First-principles data

compound & symmetry & system & theory & energy relative to the P-6m2 order with 33% unlike pairs [meV/atom] \\
\hline
ordered InSe$_{0.5}$S$_{0.5}$ & P-3m1, #164 & P3m1-type order, 0% pairs of dissimilar atoms & r²SCAN+D3(BJ)-ATM & -0.591 \\
ordered GaSe$_{0.5}$S$_{0.5}$ & P3m1, #156 & P3m1-type order, 33% pairs of dissimilar atoms & PET-OMAD-S+D3(BJ) (machine-learned potential) & 1.397 \\